Simulation summary

Q: What does MACE-MPA-0+D3(BJ) (machine-learned potential) give for ordered BaSe0.5S0.5 in P4/mmm?
A: The lowest optical phonon frequency at Γ (imaginary shown as negative) is 57.68 1/cm.